## Sr3MnGe5O14 (#150)
PBE+U results
energy of formation: -2.53 eV per atom

## PtPdSe2S2 (#2), -1% uniaxial strain along [001]
rev-vdW-DF2 results
volume: 20.9 Å³ per atom